DFT results

* C8H10BrNO (P-1): r²SCAN+D3(BJ) (remark: doubtful) direction-averaged hole mass m_h (harmonic mean) 5.775 m0
* Al3TaTi2 (Cmmm): WC N(E) within ~0.2 eV of E_F 0.676 states/eV per atom
* Ni2Pd8Ga (C2/m): PET-OMat-S (machine-learned potential) G_VRH 42.93 GPa, polycrystalline Young's modulus (Hill) 118.4 GPa, Poisson's ratio (Voigt–Reuss–Hill average) 0.379, longitudinal wave speed c_L in a polycrystal 4.516 km/s, polycrystalline shear wave velocity 1.991 km/s, θ_D from elastic constants 274.5 K
* AlPd2Pt2 (I4/mmm), +3% uniaxial strain along [100]: WC N(E) within ~0.2 eV of E_F 1.014 states/eV per atom
* Co3Al2 (P4/mmm): PBEsol magnetic moment 0.4 Bohr magnetons per atom
* Zr4HfWN6 (C2/m): r2SCAN bulk elastic modulus 172 GPa
* CuHf (Pm-3m): PET-OMat-S (machine-learned potential) E_f -0.1 eV atom⁻¹
* C10F4N4S4 (P21/c): r²SCAN+D3(BJ) lowest Γ-point phonon frequency excluding acoustic modes (imaginary reported as negative) 14.02 cm⁻¹
* Sr2Cu2HfSe5 (C2/m): PBEsol E_f -1.3 eV atom⁻¹
* Cd2O4Pt (Cmmm): PBEsol V/N 14 Å³/atom
* Ca2O5Ti2 (P4/mmm): HSE06 N(E) within ~0.2 eV of E_F 0.112 states/eV per atom
* Ge3Te4 (R-3m): MS0 (remark: doubtful: it includes the strain energy of another functional's geometry) E_f 0.0 eV atom⁻¹
* CaCu3PdZn2 (Fmm2), -0.8% biaxial strain in the (001) plane: r2SCAN total energy per atom referenced to zero strain 1.121 meV atom⁻¹, mean in-plane stress σ_∥ (positive = tensile) -1.513 GPa
* MnPd4Sc (F-43m): SevenNet-0 (machine-learned potential) E_f -0.4 eV atom⁻¹
* SnGe3Se4 (R-3m): r2SCAN E_f -0.2 eV atom⁻¹
* AuGaTe2 (R-3m), on the lattice of ScAuTe2: r2SCAN mean nearest-neighbour (NN) spacing 2.972 Å, avg. NN distance at the Ga site (6 neighbors) 2.992 Å
* IIn (Fm-3m): r2SCAN computed electronic band gap 1.5 eV
* Fe3AlSn2 (P6/mmm): WC magnetic moment 0.8 Bohr magnetons per atom
* CeCoRhSiSn (Imm2): SevenNet-0 (machine-learned potential) V/N 19 Å³/atom
* CuInNiPd (Pmmm): LDA N(E) within ~0.2 eV of E_F 0.294 states/eV per atom, avg. Fermi velocity v_F 5.087 10⁵ m/s, G_VRH 70.09 GPa, polycrystalline Young's modulus (Hill) 186.3 GPa, Poisson's ratio (Voigt–Reuss–Hill average) 0.329, longitudinal wave speed c_L in a polycrystal 5.090 km/s
* InPbSb (P63mc), +3% biaxial strain in the (0001) plane: AM05 (remark: doubtful) N(E) within ~0.2 eV of E_F 0.444 states/eV per atom
* ordered Sn1.5Ge2.5Pb3 (Cm): r2SCAN E_f 0.2 eV atom⁻¹
* AlLiPdZr (P-43m): HSEsol computed electronic band gap 0.0 eV
* Cd4MgS3Se2 (R3m): PBEsol E_f -0.8 eV atom⁻¹